crystal, symmetry, method, remark, top zone-centre optical mode [cm-1]
PbSi5C6, P3m1, PET-MAD-S 1.6 (machine-learned potential), without LO-TO splitting, 899